RPBE//r2SCAN+rVV10 run on Si2N2O (amorphous, surface groups per nm²: 1.7 NH2, 3.4 OH, 3.4 NH), etch step (*N)(*O)2Si(OH) + H2O(g) → (*N)(*O)Si(OH)2 + *OH (H2O breaking the Si-O back bond), at the Si atom initially coordinated to three O at 1.62, 1.63 and 1.63 Å and one N at 1.71 Å, breaking the 1.63 Å bond, 1.18 nm² supercell (remark: r2SCAN+rVV10 missed its lab check on barriers; a higher saddle may lie on the way; its edge-sharing tetrahedra may be unusually reactive; one patch of a glass that a learned potential made; one site of one small amorphous model; the surface is metastable, as it has a lower form) finished: activation energy E_a with respect to the adsorbed reactant state = 1.76 eV, ΔE_TS vs. isolated reactants = 1.33 eV, ΔE‡_rev = 0.54 eV
rev-vdW-DF2//r2SCAN+rVV10 run on bare Co(0001), reaction W(CO)6 → W(CO)5* + CO* (dissociative adsorption), 0.84 nm² cell (remark: r2SCAN+rVV10 missed its lab check on barriers; a barrierless path may exist; a higher saddle may lie on the way) finished: energy barrier measured from the adsorbed state = 2.44 eV, energy of the transition state above the separated reactants = -0.01 eV, backward reaction barrier = 2.55 eV
RPBE//r2SCAN+rVV10 run on (101) surface of α-cristobalite SiO2 with 4.9 Q³ silanols per nm², reaction O-SiH2(NMe2)* + H2O → O-SiH2(OH)* + HNMe2 (co-reactant's ligand exchange; following O-H* + SiH2(NMe2)2 → O-SiH2(NMe2)* + HNMe2; the grafted Si is bonded to one O of the surface), 1.63 nm² surface cell (remark: r2SCAN+rVV10 missed its lab check on barriers) finished: reaction barrier with respect to the adsorbed initial state = 0.82 eV, ΔE_TS (vs. separated reactants) = 0.45 eV, reverse barrier height measured from the adsorbed product state = 0.74 eV, overall energy barrier including desorption (largest rise from any state to a subsequent one) = 0.82 eV
ωB97M-V//r2SCAN+rVV10 run on H-covered InN(0001), reaction GeH4(g) + H* → GeH3* + H2(g) (exchange with a surface group; the molecule's H atom bonds to the surface group's H atom, and the rest of the molecule stays on the surface) at a surface In atom, H on three top atoms in four, 1.30 nm² cell (remark: not checked against measurements) finished: energy barrier measured from the adsorbed state = 1.14 eV, energy of the transition state above the separated reactants = 0.56 eV, reverse reaction barrier relative to the adsorbed product state = 1.20 eV
r2SCAN+rVV10 run on a-La2Si2O7, reaction La-O + NH3 → La-NH2 + H-O of one molecule with one La-O bond, single typical site, bond length 2.68 Å, first shell of target La: 7 O, of leaving O: 1 Si and 3 La, angles to the bond at O: 88°, 102°, 105° (remark: barely checked against measurements; a learned potential made the glass; other bonds change too; probably about 0.2 eV too low, to judge by coupled cluster on molecules; the search is unsure in glasses with a metal; a higher saddle may lie on the way) finished: ΔE‡ relative to the molecule's lowest minimum beside the bond = 0.82 eV
HSE06-D3(BJ)//r2SCAN+rVV10 run on hydroxylated m-HfO2(-111), OH_t = 2.3 nm⁻² and OH_br = 2.3 nm⁻² (t = terminal, br = bridging), reaction O-H* + Cu(hfac)(vtms) → O-Cu(vtms)* + Hhfac (first ligand exchange; vtms = vinyltrimethylsilane), surface cell area 1.31 nm² (remark: r2SCAN+rVV10 missed its lab check on barriers; a higher saddle may lie on the way; a lower path may exist; other bonds change too) finished: energy barrier measured from the adsorbed state = 2.00 eV
HSE06-D3(BJ)//r2SCAN+rVV10 with a CCSD(T) cluster correction run on diamond(100)-(2×1), with one H on each dimer atom, etch step (*C)2(*CH)CH + HCl(g) → (*C)(*CH)CHCl + *CH (HCl breaking the C-C back bond), 1.01 nm² cell (remark: r2SCAN+rVV10 missed its lab check on barriers) finished: activation energy E_a with respect to the adsorbed reactant state = 4.28 eV, ΔE_TS vs. isolated reactants = 4.14 eV, ΔE‡_rev = 0.71 eV, effective barrier (largest energy rise from an earlier to a later state along the pathway) = 4.28 eV
RPBE//r2SCAN+rVV10 run on (2×1) phase of H-covered Ge(001), reaction H* + H* → H2(g) (recombinative desorption) at facing atoms of two dimer rows (Ge-H and Ge-H), surface cell area 2.56 nm² (remark: r2SCAN+rVV10 missed its lab check on barriers) finished: activation energy = 1.78 eV, reverse reaction barrier relative to the adsorbed product state = 0.42 eV
rev-vdW-DF2//r2SCAN+rVV10 run on α-PdCl2 (110), ligand transfer Cl* + Hacac → acac* + HCl, which hands acac to a top Pd atom (originally bonded to 4 Cl), surface unit cell of 1.55 nm² (remark: r2SCAN+rVV10 missed its lab check on barriers; a lower path may exist; the saddle may be that of another motion) finished: energy barrier from the adsorbed state = 2.25 eV, ΔE_TS (relative to the separated reactants) = 1.72 eV, backward barrier from an intermediate = 0.06 eV
HSE06-D3(BJ)//r2SCAN+rVV10 run on clean (10-10) surface of GaN, reaction Ga(CH3)3(g) → Ga(CH3)2* + CH3* (dissociative adsorption; Ga(CH3)2 goes to the N atom and CH3 to the B atom) at two bonded surface atoms (bare B and bare N), surface cell area 1.32 nm² (remark: r2SCAN+rVV10 missed its lab check on barriers) finished: energy barrier measured from the adsorbed state = 0.83 eV, energy of the transition state above the separated reactants = -0.72 eV, backward reaction barrier = 0.62 eV
HSE06-D3(BJ)//r2SCAN+rVV10 run on bare Si(001)-2×1 surface, reaction Bi (second layer) + Si (top layer) → Bi (top layer) + Si (second layer) (direct exchange between the top two layers; the two bonded atoms swap places directly, with no adatom or vacancy to help), surface cell area 2.36 nm² (remark: not checked against measurements; its electronic state is in doubt) finished: E_a (relative to an intermediate) = 0.84 eV, reverse activation barrier, largest minimum-to-saddle rise = 2.11 eV
r2SCAN+rVV10 run on otherwise clean Si0.5Ge0.5(001)-2×1, strained to the lattice of Si (−2.0%), reaction SnH2* → SnH* + H* (decomposition of an adsorbed fragment; the group's H moves to a surface Ge atom that is bonded to its site) bridging neighbouring atoms of two dimers in one row (Si and Si), 2.36 nm² cell (remark: this method missed its lab check on barriers; a state with two lone dangling bonds may have a lower, spin-polarized form; one random arrangement of the alloy) finished: activation energy = 0.55 eV, backward reaction barrier = 0.74 eV
rev-vdW-DF2 on r2SCAN+rVV10 geometries run on non-crystalline SiC hydrogenated to 42 at.% H (cell formula Si40C44H60), reaction Si-C + HBr → Si-Br + H-C of one molecule with one Si-C bond, at the bond site of the lowest-energy saddle point identified (remark: barely checked against measurements; the glass is a bond-switching model; probably about 0.2 eV too low, to judge by coupled cluster on molecules; counts from a state in which the molecule or bond has already parted; the molecule is no longer intact at the start) finished: ΔE‡ relative to the molecule's lowest minimum beside the bond = 0.49 eV
rev-vdW-DF2//r2SCAN+rVV10 run on unpassivated NiAl(110) surface, etch step CH3Cl(g) → CH3 (on 1 Al) + Cl (on 1 Al and 2 Ni) (CH3Cl breaking its C-Cl bond), surface unit cell of 0.92 nm² (remark: not checked against measurements) finished: energy barrier from the adsorbed state = 0.81 eV, ΔE_TS (relative to the separated reactants) = 0.49 eV, backward reaction barrier = 1.51 eV, overall activation energy, taken as the largest climb from any state to a later one = 0.81 eV
RPBE//r2SCAN+rVV10 run on (10-10)-oriented AlN functionalized with a single OH at every surface Al site and a single H at every surface N site, reaction O-H* + AlMe3 → O-AlMe2* + CH4 (first ligand exchange), 0.93 nm² surface cell (remark: r2SCAN+rVV10 missed its lab check on barriers) finished: reaction barrier with respect to the adsorbed initial state = 0.59 eV, ΔE_TS (vs. separated reactants) = 0.33 eV, reverse barrier height measured from the adsorbed product state = 2.34 eV
ωB97M-V//r2SCAN+rVV10 run on amorphous InGaZnO4 with 6.9 OH per nm², reaction O-AlMeCl* + H2O → O-AlCl(OH)* + CH4 (co-reactant's ligand exchange; following O-H* + AlMe2Cl → O-AlMeCl* + CH4; the grafted Al is bonded to one O and one OH of the surface), 1.16 nm² cell (remark: r2SCAN+rVV10 missed its lab check on barriers; a higher saddle may lie on the way; one patch of a glass that a learned potential made; other bonds change too; the barrier may be largely the molecule's release from another site) finished: activation barrier, largest rise from a minimum to a saddle = 1.43 eV, energy of the transition state above the separated reactants = 0.52 eV, reverse activation barrier, largest minimum-to-saddle rise = 2.26 eV
r2SCAN+rVV10 run on clean Si(100) with a buckled-dimer p(2×2) reconstruction, reaction TaCl5 → TaCl4* + Cl* (dissociative adsorption), 1.18 nm² surface cell (remark: this method missed its lab check on barriers; a lower path may exist; no saddle was found; the barrier from the intact adsorbed state is unknown) finished: E_a from the initial state of the path = 0.00 eV
ωB97M-V//r2SCAN+rVV10 run on clean (110) surface of AlSb, reaction H2S(g) → SH* + H* (dissociative adsorption; SH goes to the Al atom and H to the Sb atom) at two bonded surface atoms (bare Al and bare Sb), surface cell area 1.61 nm² (remark: r2SCAN+rVV10 missed its lab check on barriers) finished: energy barrier measured from the adsorbed state = 1.12 eV, energy of the transition state above the separated reactants = 0.19 eV, backward reaction barrier = 0.99 eV
r2SCAN+rVV10 run on a-WO3, reaction W-O + H2S → W-SH + H-O of one molecule with one W-O bond, one bond chosen as representative, 2.02 Å long, coordination 5 O at the attacked W and 2 W at the leaving O, angle at that O 170° (remark: barely checked against measurements; a learned potential made the glass; other bonds change too; its cells are open ones, with large voids; probably about 0.2 eV too low, to judge by coupled cluster on molecules; the search is unsure in glasses with a metal; the attacked bond doesn't fully break) finished: ΔE‡ relative to the molecule's lowest minimum beside the bond = 1.14 eV
ωB97M-V//r2SCAN+rVV10 run on bare InAs(110), reaction ZnEt2 → ZnEt* + Et* (dissociative adsorption), 1.57 nm² cell (remark: r2SCAN+rVV10 missed its lab check on barriers) finished: energy barrier measured from the adsorbed state = 0.34 eV, energy of the transition state above the separated reactants = -0.68 eV, backward reaction barrier = 0.59 eV, overall reaction barrier, maximum energy rise from any state to a subsequent state = 0.34 eV
HSE06-D3(BJ)//r2SCAN+rVV10 run on otherwise uncovered AlAs(110), reaction Cl* + H* → HCl(g) (recombinative desorption) at two bonded surface atoms (Al-Cl and As-H), 1.36 nm² surface cell (remark: r2SCAN+rVV10 missed its lab check on barriers) finished: activation energy = 1.57 eV, reverse barrier height measured from the adsorbed product state = 0.21 eV, overall energy barrier including desorption (largest rise from any state to a subsequent one) = 1.83 eV
rev-vdW-DF2//r2SCAN+rVV10 run on In0.5Ga0.5As(110) (clean surface), etch step *Ga + *AsH2 + HBr(g) → *Ga-Br + AsH3(g) (HBr turning AsH2 into AsH3, with its Br going to Ga; once the site has reacted with 2 HBr), 1.46 nm² supercell (remark: not checked against measurements; a lower path may exist; the alloy is an ordered stand-in) finished: energy barrier measured from the path's initial state = 0.61 eV, ΔE_TS vs. isolated reactants = -0.13 eV, activation energy of the reverse reaction starting from the adsorbed products = 0.06 eV
rev-vdW-DF2 on r2SCAN+rVV10 geometries run on silicon (amorphous, hydrogenated, 10 at.% H, cell formula H12Si108), reaction Si-Si + H2S → Si-SH + H-Si of one molecule with one Si-Si bond, Si bonded to 4 Si is attacked and Si bonded to 4 Si leaves, its back bonds at 94°, 120° and 124° to the one 2.39 Å bond chosen for a low TS (remark: barely checked against measurements; a learned potential made the glass; other bonds change too; probably about 0.2 eV too low, to judge by coupled cluster on molecules) finished: ΔE‡ relative to the molecule's lowest minimum beside the bond = 0.73 eV
RPBE//r2SCAN+rVV10 run on β-Si3N4(0001) (NH2: 6.0/nm², NH: 6.0/nm²), reaction N-SiH(NMe2)2* + N → N-Si(NMe2)2* + NH (hydrogen abstraction by a radical; following N-H* + SiH(NMe2)3 → N-SiH(NMe2)2* + HNMe2; the grafted Si is bonded to one NH of the surface), 1.50 nm² surface cell (remark: not checked against measurements) finished: reaction barrier with respect to the adsorbed initial state = 0.27 eV, ΔE_TS (vs. separated reactants) = 0.31 eV, reverse barrier height measured from the adsorbed product state = 0.22 eV, overall energy barrier including desorption (largest rise from any state to a subsequent one) = 0.31 eV